First-principles data

a bismuth iridate pyrochlore(110) slab (top layer a half-occupied layer of BiIr, then 2 O) was studied in r²SCAN, where its vacuum work function equals 4.9 eV.
a Co21Ga2B6(100) slab [Fm-3m] (top layer a half-occupied layer of Ga, then B) was studied in r²SCAN, where its vacuum work function equals 4.6 eV.
Within r²SCAN, an ordered Ta0.5Nb0.5Mn(001) slab [P4/mmm] (top layer Mn, then Ta) is found to have a vacuum work function of 3.8 eV.
Within r²SCAN, the (010) surface of ZnPt2AuO6 [Cmmm] (ending in half a plane of ZnAu over 2 O) is found to have a vacuum work function of 4.1 eV.
Within r²SCAN, a FeV2S4(110) slab [C2/m] (top layer S, then V) is found to have a vacuum work function of 5.3 eV.
an Y2CoB10(010) slab [Pbam] (top layer B, then B and B) was studied in r²SCAN, where its vacuum work function equals 5.2 eV.
a BaZr2F11(010) slab [Ibam] (top layer a half-occupied layer of BaF, then 2 F) was studied in r²SCAN, where its vacuum work function equals 8.1 eV.
Within r²SCAN, a ternary skutterudite Rh2Ge3Se3(01-12) slab (top layer Se, then Ge) is found to have a vacuum work function of 4.8 eV.
The (101) surface of MnRhGe [Ima2] (ending in RhGe over MnRh) was studied in r²SCAN, where its vacuum work function equals 4.7 eV.
Within r²SCAN, a La3Co2B2N3(101) slab [I4/mmm] (top layer Co, then B) is found to have a vacuum work function of 3.2 eV.
The (111) surface of SrLaRh4 [F-43m] (ending in half a plane of Rh over La) was studied in r²SCAN, where its vacuum work function equals 2.6 eV.
Within r²SCAN, an Y2Cu2In(110) slab [P4/mbm] (top layer a half-occupied layer of Y, then 2 In) is found to have a vacuum work function of 3.9 eV.
Within r²SCAN, a TaFeCoGa(111) slab [F-43m] (top layer 0.25 Co (out of Co), then Ta) is found to have a vacuum work function of 3.8 eV.
an alpha′-Ag3In(111) slab (top layer Ag3In, then Ag3In) was studied in r²SCAN, where its vacuum work function equals 4.4 eV.
Within r²SCAN, a SmRh3B(111) slab [Pm-3m] (top layer a half-occupied layer of B, then SmRh3) is found to have a vacuum work function of 4.4 eV.
a Zr2Fe3Ge(10-10) slab [P6_3/mmc] (top layer a half-occupied layer of Ge, then 2 Fe) was studied in r²SCAN, where its vacuum work function equals 4.5 eV.